First-principles data

SrNiAuZn (space group R3m), on the lattice of SrNiCuZn
functional: PBEsol
lowest q = 0 optical phonon frequency ν_opt (minus sign if imaginary): 91.03 cm^-1

ScIn2AlN4 (space group Amm2), at 10 GPa
functional: r²SCAN+rVV10
calculated Eg (direct): 1.893 eV

NbTaAl2 (space group Cmmm)
functional: r2SCAN
volume: 17 Å^3/atom

CsOsF6 (space group R-3)
functional: PBEsol
C44: 3.38 GPa
largest single-site spin moment (m_max): 1.588 Bohr magnetons
Poisson's ratio from the Hill-averaged bulk and shear moduli: 0.253
polycrystalline longitudinal sound velocity: 1.877 km s⁻¹
vt (polycrystal): 1.080 km s⁻¹
elastic Debye temperature θD: 135.3 K

RbLiGa2S4 (space group I-4), +1% isotropic strain within the (100) plane
functional: TASK
calculated bandgap: 3.9 eV

Mg3HgS4 (space group P-43m)
functional: PET-MAD-S 1.6 (machine-learned potential)
lowest q = 0 optical phonon frequency ν_opt (minus sign if imaginary): 58.64 cm^-1
orientation-averaged phonon thermal conductivity at 300 K: 6.031 W/m-K
κl,avg (300 K, no isotope scattering): 6.175 W/m-K

YPb2SbO6 (space group C2/m), +3% [001]/[010] shear strain
functional: HSE06
mean nearest-neighbour distance: 2.121 Å
shortest O–neighbor distance in the first coordination shell: 1.971 Å
distance from oxygen to the furthest atom in its first coordination sphere: 2.280 Å

MoAs2 (space group C2/m), +6.75% [001]/[010] shear strain
functional: HISS
density of electronic states g(E) within roughly 0.2 eV on either side of the Fermi level: 0.108 states/eV per atom
E_strain: 15.27 meV per atom
shear component of the stress tensor: 4.373 GPa